DFT results

amorphous form of InGaZnO4, O atom (bonded to 2 In and 2 Zn; 3.58 Å from the defect) at an O vacancy (charge 0; the missing O was bonded to 2 Ga and 2 Zn; nearest metals Ga at 1.4 Å, Zn at 1.6 Å, Zn at 2.3 Å, Ga at 2.4 Å and Zn at 3.5 Å)
functional: LAK on r2SCAN geometries
remark: such values missed their lab check; a learned potential made the glass; the sign means little, as η is near 1
¹⁷O QCC (C_Q): 0.87 MHz